DFT results

| Crystal | Symmetry | Functional | Result |
|---|---|---|---|
| Ni3CoSi8 | C2/m, #12 | r2SCAN meta-GGA | bulk modulus 179 GPa |
| Ir3TlSb2Te6 | C2/m, #12 | r2SCAN meta-GGA | density 8.72 g/cm^3; formation energy with respect to competing phases 91 meV per atom; cohesive energy 3.81 eV atom⁻¹ |
| MgAs2Te2Se2 | Pnma, #62 | derived from AMSET without the carriers' screening of phonons (r²SCAN's bands fitted to HSE06's, with spin-orbit coupling), and from the phonons' Boltzmann equation (r²SCAN+rVV10) | peak n-type ZT at 300 K with the calculated lattice thermal conductivity 0.19 |
| Re2TlKO8 | P1, #1 | HSE06 hybrid DFT | calculated band gap 4.6 eV |
| Sc2SiS | Cmcm, #63 | r2SCAN meta-GGA | electrical resistivity of a square nanowire 8 nm wide at 300 K (r2SCAN, with any SOC correction) 42.3 micro-ohm cm; r2SCAN Drude scattering time τ of electrons at 300 K, including any SOC correction 13.7 fs; phonon-limited electrical resistivity at 77 K from the Ziman formula 4.08 micro-ohm cm; bare plasma frequency from the r2SCAN functional, after any correction for spin-orbit effects 3.03 eV; temperature coefficient of the phonon-limited resistivity at 300 K (r2SCAN, with any spin-orbit correction) 0.390 % per K; maximum-to-minimum directional resistivity ratio from r2SCAN with any spin-orbit coupling correction 1.75 |
| SnHg2SiP4 | I-4, #82 | r²SCANh | electronic part of the relative permittivity (ε_el) 11.84; lowest zone-center optical phonon frequency 41 1/cm; wavenumber of the highest vibrational mode at the Brillouin zone center with TO–LO splitting 474 1/cm |
| Rb4Cs2O | I41/acd, #142 | r2SCAN meta-GGA | ΔE_f -0.5 eV atom⁻¹ |
| cubic Ti3Sb | - | r2SCAN meta-GGA | ΔE_f -0.4 eV atom⁻¹ |
| MnMgF4 | P2/c, #13 | r²SCAN+U | bulk modulus 93 GPa |
| Al2RuTiSi2 | F222, #22 | r2SCAN meta-GGA | ΔE_f -0.5 eV atom⁻¹ |
| Nb3TiO6 | R-3, #148 | r²SCAN with the gap of HSE06, with independent particles | thin-film extinction coefficient (k) at λ = 365 nm 1.35; film refractive index at 365 nm 2.99 |
| Hf7Be2O16 | Fm-3m, #225 | HSE06 hybrid DFT | calculated band-gap energy (incl. SOC) 3.88 eV |